Simulation summary

At the HSE06+D3(BJ) level, a germanium dopant on an aluminum site in Ca$_{2}$Al$_{2}$Se$_{5}$ [No. 164] (on 1 of 8 sublattice sites) (remark: doubtful) shows a total spin magnetic moment of the cell of 0.500 Bohr magnetons and a maximum local spin moment of 0.096 Bohr magnetons.